DFT results

PET-OMAD-S (machine-learned potential) run on MgHf2In3 (Cmmm) finished: average volume per atom = 20.9 A^3/atom
HSE06 run on CsVSe2(0 0 1) slab (#15), 5.3 Å thick film finished: net magnetic moment μ = 0.50 Bohr magnetons per atom
r2SCAN+SOC run on Ti2RhPtCu2Al2 (#115) finished: average DOS within approximately ±0.4 eV of the Fermi level = 0.526 states/eV per atom
OFR2 run on CaHf4S8 (R-3m), W substituting for Hf (site 1 of 2), 1 in 8 finished: average DOS within approximately ±0.4 eV of the Fermi level = 0.310 states/eV per atom